First-principles data

HfSiO4 in I41/amd, O vacancy by DFT-r2SCAN (remark: some electrons of v_O(-3) may be the host's own) → triple acceptor level (3−/2−) above Ev 5.77 eV
GaCd2AgS4 in #121, S vacancy (VS) by DFT-HSE06 → transition level (0/2+) above Ev 1.15 eV, transition level (0/2+) below Ec 0.95 eV
Mg2GeO4 (magnesium orthogermanate) in #74, Al at the Ge position (AlGe) by DFT-HSE06 (remark: further charges may be stable) → acceptor level (−/0) above Ev 1.00 eV, acceptor level (−/0) below Ec 3.92 eV
SnCd2SiP4 in #82, Si vacancy (VSi) by DFT-HSE06 (remark: further charges may be stable) → double donor level (+/2+) above Ev 0.31 eV, double donor level (+/2+) below Ec 1.64 eV, donor level (0/+) above Ev 0.43 eV, donor level (0/+) below Ec 1.53 eV, transition level (2−/0) above Ev 1.84 eV, transition level (2−/0) below Ec 0.12 eV
Hg2CdZnS4 in I-42m, F on S's site by DFT-HSE06 → donor level (0/+) above Ev 1.37 eV, donor level (0/+) below Ec 0.00 eV
alpha-zinc diphosphide, Zn vacancy (VZn) by r²SCAN with HSE06 band edges (remark: further charges may be stable) → double acceptor level (2−/−) above Ev 1.04 eV, double acceptor level (2−/−) below Ec 1.11 eV
ordered In0.5Ga0.5N in #122, Si at the Ga position (SiGa) by DFT-HSE06 → donor level (0/+) above Ev 1.49 eV, donor level (0/+) below Ec 0.01 eV
Al2Cu2TeSe3 in #5, H interstitial (H_i) by r²SCAN with HSE06 band edges → donor level (0/+) above Ev 0.73 eV, donor level (0/+) below Ec 1.36 eV, acceptor level (−/0) above Ev 0.87 eV, acceptor level (−/0) below Ec 1.22 eV